Simulation summary

compound, symmetry, system, theory, remark, result
pristine Cu(111), -, "reaction Si2Cl6 → Si2Cl5* + Cl* at a full inhibitor layer of butanethiol (bound by BuSH → C4H9S* + ½ H2; 6.1 per nm²), 1.48 nm² surface unit cell, gas-phase pressure of 10 Pa", transition-state theory on optB88-vdW//r²SCAN+rVV10, "not checked against measurements; a surface atom is drawn up, over an unknown barrier; from a constrained structure, not a true saddle; its electronic state is in doubt; the final products' energy is unknown; with estimated vibrations", "log10 of the net rate per site in s⁻¹ at 250 °C, ignoring competing reactions -41.3; log10 of the net rate per site in s⁻¹ at 400 °C, ignoring competing reactions -32.1; log10 of the net rate per site in s⁻¹ at 550 °C, ignoring competing reactions -26.2"
3R-MoS2, #160, Cu interstitial defect, hybrid DFT (HSE06), a lower state may be missing; this method missed its lab check, upper limit of the stable charge-state range 1 e; minimum stable charge q_min 0.00 e
freestanding (111)-oriented monoclinic ZrO2 (P21/c) thin film with a thickness of 5 cation layers, -, with 3 adsorbed HCl per face in a 49 Å² surface unit cell, one-shot HSE06 on r²SCAN+rVV10 orbitals and geometries, not checked against measurements; sensitive to the arrangement of H; the k-mesh can miss a band edge, two-surface average ionization energy (IE) 8.43 eV; electron affinity averaged over both surfaces 3.55 eV; calculated bandgap energy (counting any surface states) 4.87 eV
amorphous InGaZnO4 quenched at 270 K/ps, -, "O atom (bonded to 2 In and 1 Ga; 3.45 Å from the defect) at interstitial H (charge +1; as a hydroxyl; nearest metals Zn at 2.6 Å, In at 2.6 Å, In at 2.7 Å, Ga at 3.4 Å and Ga at 3.4 Å)", DFT (r2SCAN), such values missed their lab check; a learned potential made the glass, oxygen-17 quadrupolar coupling C_Q 6.19 MHz; quadrupolar asymmetry parameter ηQ 0.29
clean rutile TiO2(110) surface, -, "surface Ti atom (bonded to 5 O, and to Cl of the adsorbate; 1.4 Å below the adsorbate-free surface's top heavy atom; one of 3 alike) beside the adsorbed product of the step HfCl4 → HfCl3* + Cl*, surface concentration Γ = 0.87 nm⁻²", PBEsol ΔSCF on r²SCAN+rVV10 geometries, "its lab check passed, but had no case like this; its calibration, in a metal, may not carry over; the product may have lower forms; less sure, as electrons probably drifted into a level that the hole pulls down; less sure for a transition metal in a compound", "EB(Ti 2p3/2) (adsorbate-free surface E_vac = 0, calibrated to one experimental line) 463.41 eV"
"Ga-doped layered hexagonal Al0.67Sc0.33N (16.7% of cation sites, layers held flat)", -, "wz (0001) in-plane lattice, ε∥ = -1%, 1 SQS, Al24Sc16Ga8N48", DFT (r2SCAN), not checked against measurements, total energy relative to the wurtzite-structure film 343.7 meV per formula unit
monoclinic ZrO2 (P21/c) alloyed with Ti at 18.8% of the metal sites, -, "fully relaxed, single Zr26Ti6O64 SQS", DFT (PBEsol), -, "direction-averaged clamped-strain static permittivity 23.3; ε_min^S (static, smallest principal value) 18.2; intermediate principal clamped static permittivity ε^S 23.9; maximum principal static dielectric constant, strain-clamped 27.7"
wurtzite GaN doped with 33.3% Y on the cation sites, -, "biaxially strained (-2%) (0001) film, single Ga32Y16N48 SQS, coherent polarization reversal through the layered hexagonal phase", r²SCAN+rVV10, not checked against measurements, "energy barrier to polarisation reversal, ΔEb 404.3 meV per formula unit; ΔE(reversed − initial), same dopant site occupancy 1.6 meV per formula unit"